Simulation summary

Task: estimate the r²SCAN result for chalcopyrite CdSnP2 (I-42d, tetragonal).
Answer: rigidity modulus 32 GPa and modulus of elasticity 81 GPa

Q: What does Ziman's formula (on r2SCAN's electron-phonon coupling, with PBEsol's spin-orbit correction) give for Na4AgAu (P4/mcc, tetragonal) (spin-orbit: if heavy)?
A: The (1/ρ)(dρ/dT) of the phonon-limited resistivity at 300 K in r2SCAN with any SOC correction is 0.345 % per K.

Task: estimate the r2SCAN, from the Fermi surface result for Ti3ZnN (Pm-3m, cubic).
Answer: average plasma frequency ω_p 3.12 eV

Q: What does HSE give for CaScTa2O3N3 (R3, rhombohedral)?
A: The optical dielectric constant is 6.22, the lowest optical phonon frequency at Γ is 126 1/cm and the ω_max(Γ) with LO–TO splitting is 983 1/cm.